First-principles data

HfAl (space group Cmcm), 0.2 at.% excess Hf
functional: r²SCAN + transition-state theory with r²SCAN vibrations
remark: this method missed its lab check on diffusion in compounds; a lower path may exist
local Arrhenius slope at 300 °C, as an activation energy, of the net-transport (not tracer) diffusivity of Hf in the b direction: 3.80 eV
log10 of the mass-transport (non-tracer) diffusion coefficient of Hf along the b axis in cm²/s at 100 °C: -55.0
log10 of the mass-transport (non-tracer) diffusion coefficient of Hf along the b axis in cm²/s at 300 °C: -37.1
log10 of the mass-transport (non-tracer) diffusion coefficient of Hf along the b axis in cm²/s at 400 °C: -32.2
Arrhenius prefactor for net Hf transport diffusivity (not tracer diffusivity) along b: 0.0002 cm²/s
activation volume of the non-tracer, net-transport diffusivity of Hf in the [010] direction: 0.66 atomic volumes

HfSi$_2$ (space group Cmcm), 0.2 at% Hf above stoichiometry
functional: RPBE + transition-state theory with r²SCAN vibrations
remark: the same calculation in r2SCAN missed its lab check on diffusion in compounds; a lower path may exist
Arrhenius activation energy of the a-axis net-transport diffusion coefficient (not the tracer one) of Hf at 300 °C: 2.61 eV
base-10 logarithm of the net-transport diffusion coefficient of hafnium along [100], as distinct from its tracer value, in cm²/s at 100 °C: -41.8
base-10 logarithm of the net-transport diffusion coefficient of hafnium along [100], as distinct from its tracer value, in cm²/s at 300 °C: -29.5
base-10 logarithm of the net-transport diffusion coefficient of hafnium along [100], as distinct from its tracer value, in cm²/s at 400 °C: -26.1